Calculated properties

(001)Si/SiO₂ structure (model no. 4), O atom (bonded to 2 Si at 1.61 to 1.62 Å with an angle of 138°; 2.0 Å from the defect's centre; 3.5 Å into the amorphous SiO2 from the interface) at a Si dangling bond (backed by three O) with added F (charge 0; 2.6 Å into the amorphous SiO2 from the interface) in a stack
functional: HSE
remark: one small model of the interface
net charge on O from ground-state IAO population analysis: -0.92 e

SiO₂ on a 4H-SiC(11̄00) substrate, O atom (bonded to 1 H at 1.00 Å, 1 C at 1.52 Å and 1 Si at 1.84 Å; bonded to the added H; 1.1 Å into the amorphous SiO2 from the interface) at interstitial H (charge +1; 1.3 Å into the amorphous SiO2 from the interface) in a stack
functional: HSE
remark: one small model of the interface
net charge on O from ground-state IAO population analysis: -0.51 e